Ra2ZnN2 (I4/mmm) was studied in HSE06, where its assured p-type complexity factor at the HSE06 level equals 2.8, its assured hole density-of-states effective mass (HSE06) equals 1.49 m₀, its minimum vertical separation between the two lowest conduction bands near the CBM (HSE06, up to 5 eV) equals 0.91 eV, its average effective mass of the heavier carrier (HSE06) equals 0.81 m₀ and its electron–hole directional contrast (HSE06) equals 23.4. SrZn2N2 (P-3m1) was studied in HSE06, where its assured p-type complexity factor at the HSE06 level equals 2.5, its assured hole density-of-states effective mass (HSE06) equals 1.40 m₀, its minimum vertical separation between the two lowest conduction bands near the CBM (HSE06, up to 5 eV) equals 2.57 eV, its average effective mass of the heavier carrier (HSE06) equals 0.75 m₀ and its electron–hole directional contrast (HSE06) equals 2.1.